When AlAcO₃ in No. 221 is calculated with DFT-HSE06, the theoretical VBM–CBM gap is 5.59 eV.

We ran r2SCAN+rVV10 on RuNbCrSe₆ in No. 20 and found that its theoretical VBM–CBM gap is 0.00 eV.

When VCa₂O₄F in No. 14 is calculated with DFT-r2SCAN, the theoretical VBM–CBM gap is 4.22 eV.

When RuMg in No. 194 is calculated with DFT-r2SCAN, the theoretical VBM–CBM gap is 0.00 eV.